Calculated properties

PBEsol run on PbZrP2O8 (C2/m), on the lattice of BaZrP2O8 (remark: doubtful) finished: mean electron mass = 1.36 m_e
PET-OMat-S (machine-learned potential) run on Sn4Se3Te (Cmmm), +1.2% biaxial strain in the (010) plane finished: energy relative to the unstrained cell = 3.070 meV/atom, mean in-plane stress, positive in tension = 1.367 GPa
LDA run on Cs3TaSe4 (I-42m) (remark: without LO-TO splitting) finished: top optical phonon = 286 cm-1
N12 run on C6H7N3O3 (P21/c), +1.6% biaxial strain in the (001) plane finished: hole mass (harmonic mean over directions) = 5.832 m_e
PBEsol run on YScAu2Si2 (P3m1), at 12 GPa finished: theoretical band gap = 0.00 eV
SevenNet-l3i5 (machine-learned potential) run on Ag2MgSnS4 (Ama2) finished: shear modulus (Hill average) = 13.97 GPa, Young's modulus (Hill average) = 38.30 GPa, Poisson's ratio (Hill average) = 0.371, longitudinal speed of sound in a polycrystal = 4.073 km/s, transverse speed of sound in a polycrystal = 1.845 km/s, elastic Debye temperature = 212.8 K
PBEsol run on BaRh3Ni2 (P6/mmm) finished: lowest optical phonon at the zone centre (negative if imaginary) = 84.97 cm⁻¹
PBEsol run on CdZr3Se (Cmcm) finished: lowest optical phonon at the zone centre (negative if imaginary) = 44.31 cm⁻¹